DFT results

Q: What does r2SCAN+rVV10 give for an isolated slab with 6 metal-atom layers built from bulk ferroelectric Pca21 HfO2 in the (100) orientation (polar axis ∥ c, uncapped, with in-plane lattice relaxation, areas quoted as cut) (remark: not checked against measurements; the film left that phase as it relaxed, and what it became depends on the search)?
A: The mean bond length of O bound to 2 cations (at the surface) is 1.97 Å, the mean Bader charge of O bound to 2 cations (at the surface) is -1.24 e, the mean bond length of O bound to 4 cations (at the surface) is 2.20 Å and the mean Bader charge of O bound to 4 cations (at the surface) is -1.36 e.